Simulation summary

Sn atom occupying an Ti site in amorphous Ti38B25N37, average over sites by DFT-r2SCAN (remark: not checked against measurements; a learned potential made the glass; some hops don't start from their lowest state; sites were chosen for an easy hop of the host's atom) -> jump barrier into an adjacent titanium vacancy 0.23 eV